Simulation summary

Crystal  Space group  Theory  Result
Ba3 N1 P1  No. 194  r²SCAN+rVV10  electron effective mass 0.42 electron masses
Hf2 Rh2 Y1  No. 139  r2SCAN  plasma frequency 3.21 eV; rms Fermi velocity 2.97 ×10⁵ m/s; resistivity times mean free path 16.3 ×10⁻¹⁶ Ω m²; lowest plasma frequency 3.10 eV; highest plasma frequency 3.41 eV; resistivity times mean free path along best axis 15.2 ×10⁻¹⁶ Ω m²